- hydroxylated m-ZrO2(-111) at a bridging OH coverage of 4.5 nm⁻², surface Zr atom (bonded to 6 O, and to O of the adsorbate; 1.3 Å below the adsorbate-free surface's top heavy atom) beside intact adsorbed H2O2, coverage 0.75 per nm²: r²SCAN on r²SCAN+rVV10 geometries (remark: at best metastable, as a reacted form is lower; a bond of the surface opens) net Bader charge of the zirconium atom in the ground state 2.68 e, final-state Bader charge of Zr, including the core-hole charge 2.72 e